DFT results

Crystal  Symmetry  System  Functional  Remark  Result  measured
AgBC4PN3  R3m  +2.4% uniaxial strain along [11-20]  PBEsol  -  strain energy 0.427 meV atom⁻¹; applied uniaxial stress (σ > 0 for tension) 0.311 GPa  -
CaMg2S3  C2/m  -  PET-OMAD-S (machine-learned potential)  -  bulk modulus 68 GPa  -
4H-SnS2  P63mc  +2% uniaxial strain along [11-20], other dimensions held  HSE06+D3  -  mean nearest-neighbor separation 2.549 Å; shortest Sn–neighbor distance in the first coordination shell 2.549 Å; distance from Sn to its farthest first-shell neighbor 2.577 Å  -
PtAuIn₃  No. 10  -  SCAN  -  mean density of states in a window of roughly ±0.2 eV centred on E_F 0.286 states/eV per atom  -
Ti₃SnC  No. 221  -  r2SCAN  -  volumetric mass density 6.020 g/cm3; mean nearest-neighbor separation 2.290 Å; unit cell dimension a 4.230 Å; mean distance d_avg of the 12 nearest atoms from the Sn site 2.991 Å  -
La₃Cu₄Sn₄  No. 217  -  PET-OMat-S (machine-learned potential)  -  isotropic shear modulus μ (Hill approximation) 16.28 GPa; Hill-averaged Young's modulus 45.26 GPa; second-order elastic constant C11 95.59 GPa; second-order elastic constant C12 55.29 GPa; second-order elastic constant C44 14.11 GPa; Poisson's ratio (Hill) 0.390  -
ordered In₀.₅Al₀.₅P  No. 115  at p = 2 GPa  PBE0@PBE  -  theoretical energy gap 2.9 eV  In0.5Al0.5P (alloy, F-43m): smallest direct gap 2.61 eV (film, 6e+17 carriers per cm³, p-type cladding layer in laser structure, photoreflectance)
Nb₂TiGeC₄  No. 156  -  r2SCAN  -  bulk modulus 184 GPa  -
NiSeTe  No. 198  -  PET-OMat-S (machine-learned potential)  -  average volume per atom 20 Å3/atom  -
A-type yttrium sesquioxide  -  uniaxially strained by -1.2% along [1-100]  PBEsol0  -  theoretical lowest direct bandgap 6.686 eV  unstrained Y2O3 (Ia-3): band gap 5.6 eV (approximate)
PtNi₄Al₅  No. 83  -  PET-OMat-S (machine-learned potential)  -  ΔH_f -0.7 eV per atom  -
HfSnPtTe₆  No. 156  at p = 3 GPa  HSE06+D3(BJ)  -  theoretical energy gap 0.0 eV  -
ZrTaHf6  Amm2  -  OFR2  -  theoretical energy gap 0.0 eV  -
Ag8Ge  I4/mmm  -  PET-OMAD-S (machine-learned potential)  -  average volume per atom 17 Å3/atom  -
ordered Sc₃Te₀.₅Se₀.₅  No. 38  -  LDA  -  mean density of states in a window of roughly ±0.2 eV centred on E_F 1.192 states/eV per atom  -
Zr₂Pt₂Te₃Se₅  No. 6  -  revTPSS  -  theoretical energy gap 0.0 eV  -
Hf₂Te  No. 12  +3% (001) biaxial strain, out-of-plane dimension fixed  PBEsol  -  mean density of states in a window of roughly ±0.4 eV centred on E_F 0.755 states/eV per atom; strain energy 24.23 meV atom⁻¹; average in-plane stress (tensile positive) 5.293 GPa  -
Cd₃PbSe₄  No. 221  -  PET-MAD-S 1.6 (machine-learned potential)  -  longitudinal sound velocity v_l (polycrystalline) 3.683 km s⁻¹; transverse elastic wave velocity in the polycrystal 2.025 km s⁻¹; Debye temperature from elastic constants 230.8 K  -
RuCuAl3  I4mm  -  HSE06  -  theoretical energy gap 0.0 eV  -
Ba₃Ta₂CrO₉  No. 164  uniaxially strained by +1% along [0001]  r2SCAN  doubtful  spin polarisation near the Fermi level -61.81 %  -
Ga5AlN3As3  P3m1  +1.2% biaxial strain in the (0001) plane  HSE06  -  theoretical energy gap 0.0 eV  -
LaRhGa₄Si₂  No. 123  -  PET-MAD-S 1.6 (machine-learned potential)  -  second-order elastic constant C44 53.43 GPa; Poisson's ratio (Hill) 0.292; longitudinal sound velocity v_l (polycrystalline) 4.853 km s⁻¹; transverse elastic wave velocity in the polycrystal 2.630 km s⁻¹; Debye temperature from elastic constants 333.3 K  -
CoPtNi2Cu4  I4mm  -  PBEsol  -  magnetic moment per atom 0.3 μ_B/atom  -
Cr₄Mo₃  No. 12  +0.75% biaxial strain parallel to (001)  PET-OMat-S (machine-learned potential)  -  average volume per atom 14 Å3/atom  -